According to BLYP, Ge5C3 (space group P-43m) (remark: without LO-TO splitting) has a maximum zone-center phonon frequency (no LO-TO splitting) of 566 cm⁻¹. At the MACE-MPA-0 (machine-learned potential) level, AlInN4Sc2 (space group I-4m2) (remark: without LO-TO splitting) shows a maximum zone-center phonon frequency (no LO-TO splitting) of 568 cm⁻¹. According to GFN1-xTB (tight binding), Si3Sn (space group Fmm2) (+1.8% shear strain between [100] and [001]) (remark: without LO-TO splitting) has a maximum zone-center phonon frequency (no LO-TO splitting) of 474 cm⁻¹. According to MACE-MPA-0 (machine-learned potential), O6Pb2TiZr (space group P4/mmm) (remark: without LO-TO splitting) has a maximum zone-center phonon frequency (no LO-TO splitting) of 716 cm⁻¹.